DFT results

At the hybrid DFT (HSE06) level, a near-interface Si vacancy bearing 4 H atoms in the HfO2/Si(001) stack (3.1 Å into the Si from interface 1, the upper (001) face of Si against HfO2) (remark: one site in one model; includes a wider rearrangement of the stack; not checked against measurements) shows a total energy gain from adding 4 free H atoms, charge state 0 throughout of 11.51 eV.